Computed values

WMoS4, neutral S-on-Mo antisite defect (S_Mo) in a sheet, 24-atom cell by r²SCAN → ionization potential (IP) 5.4 eV
monoclinic La3LuO6 (Pm, No. 6) by r²SCAN → lattice parameter a 6.056 angstrom, b 3.915 angstrom, length of lattice vector c 6.589 angstrom
Mg2FeH6 (Fm-3m), neutral Fe vacancy, 36-atom cell by PBEsol0 (remark: doubtful: the run may have ended in a false, metastable or unconverged electronic or spin state) → computed maximum gap around the Fermi energy 1.674 eV, computed gap between the highest occupied and lowest unoccupied levels 0.000 eV
triclinic Mg2Pt3Pd8 (P-1, No. 2) by HSE → density of states within about 0.4 eV of the Fermi energy 0.761 states/eV per atom
Ag2GaAl4 (R-3m), (11-20) surface, 6.0 Å film by MS-PBEl → density of states within about 0.2 eV of the Fermi energy 0.303 states/eV per atom
orthorhombic TaNb2Mo3 (Pmma, No. 51), neutral Nb-on-Ta antisite defect (Nb_Ta), 24-atom cell by HSE → density of states within about 0.4 eV of the Fermi energy 0.633 states/eV per atom
Mo3Ru2Ni (P-6m2), (11-20) surface, 6.8 Å film by HISS → computed energy band gap 0.0 eV
monoclinic MgCdZn2O4 (P2/m, No. 10), neutral Cd-on-Mg antisite defect (Cd_Mg), 32-atom cell, from the pure elements by HSE (remark: doubtful: it includes the strain energy of another functional's geometry) → E_f 3.4 eV
monoclinic Mo2P3As (Cm, No. 8), (0 1 0) face, 4.7 Å film by r²SCAN → nearest-neighbor distance averaged over all atoms 2.251 angstrom, slab thickness d between the centres of the outermost atoms 3.830 angstrom, shortest nearest-neighbor distance 2.161 angstrom
Ta4MoVC6 (C2/m), (110) surface, 8.8 Å film by SG4 → density of states within about 0.2 eV of the Fermi energy 0.493 states/eV per atom
HfTiCu (I4mm) by r²SCAN → density of states within about 0.2 eV of the Fermi energy 0.514 states/eV per atom, Fermi-surface average of vF 3.469 10⁵ m/s
tetragonal Nb3MoRu2 (P4/mmm, No. 123), (1 1 0) face, 6.7 Å film by GGA-PBEsol (remark: doubtful) → density of states within about 0.2 eV of the Fermi energy 0.978 states/eV per atom
Pt3Ag (R-3m), (11-20) surface, 4.1 Å film by v2-sregTM → density of states within about 0.2 eV of the Fermi energy 1.641 states/eV per atom
triclinic SrCaIrAuIn4 (P1, No. 1) by GGA-PBEsol → computed energy band gap 0.0 eV
trigonal NbVC (P3m1, No. 156), neutral Nb-on-vanadium antisite defect (Nb_V) (site 2 of 3), 36-atom cell by r2SCAN+SOC → density of states within about 0.4 eV of the Fermi energy 0.514 states/eV per atom
monoclinic Mg5HfAu6 (C2/m, No. 12), (1 0 0) face, 13.9 Å film by HISS → computed energy band gap 0.0 eV